Calculated properties

r²SCAN+rVV10 predicts that a surface N atom (bonded to 3 Al, and to B of the adsorbate; 0.1 Å above the adsorbate-free surface's top heavy atom) beside reacted BF3 (split into BF2 (on Al and N) and F (on Al)) on clean (10-10) surface of AlN (surface coverage 1.08 nm⁻²) (remark: other products may be lower) has a shortest N–Al bond of 1.96 Å, a largest bonded N–Al distance of 1.97 Å and a nitrogen–boron bond distance to the adsorbate of 1.40 Å.

HSE06 hybrid DFT predicts that a defect pair of In-site Hf and a Ga monovacancy in InGaZnO4 (IGZO) (P2/m) (ordered cations, on the In site with 6 O neighbours (mean 2.19 Å), spin 0 μB at q = +2 and 1 μB at q = +1, metastable configuration at q = +2 and +1) (remark: the same atoms are lower as another defect; the spin is unsure; may be a broken-symmetry spin state) has a generalized coordinate change ΔQ, charge states +2/+1 of 3.65 amu^½ Å and a largest shift in atomic position between the relaxed +2 and +1 charge states of 0.25 Å.

PBEsol on r²SCAN geometries gives the recoil ejection of F from the surface of α-cristobalite SiO2(101) (4.9 single Si–OH per nm²) modified with HF at 0.6 nm⁻² (primary knock-on atom F, 1.62 Å deeper than the outermost atom, 1 F–Si bond to the slab, directed along the normal toward vacuum, 1.63 nm² cell, 0 K) (remark: not checked against measurements) an E_removal (neutral F to infinite separation, unrelaxed) of 7.46 eV.

HSE06 on r²SCAN geometries predicts that an O atom (neighbours Ga at 1.89 Å (which has 4 O), Ga at 1.92 Å (5 O), Zn at 1.92 Å (4 O); H at 2.25 Å; 2.25 Å from the defect) at interstitial H (charge -1; as H on metal; nearest metals Ga at 1.6 Å, Ga at 1.7 Å, Ga at 2.8 Å, Ga at 3.0 Å and Ga at 3.1 Å) in amorphous Ga-Zn oxide (Ga:Zn = 5:1) (remark: such values missed their lab check; a learned potential made the glass; usually not the lowest form at this charge) has a C_Q(¹⁷O) of 5.62 MHz and an electric field gradient asymmetry parameter of 0.58.